Compound, Symmetry, Method, "Absorption cross section per particle volume (C_abs/V) for a small sphere immersed in water, 400 to 700 nm [μm²/μm³]", "Absorption cross section per particle volume (C_abs/V) for a small sphere immersed in water, 700 to 1350 nm [μm²/μm³]"
La₆Zn₅Sn, #65, r2SCAN, 18, 4.5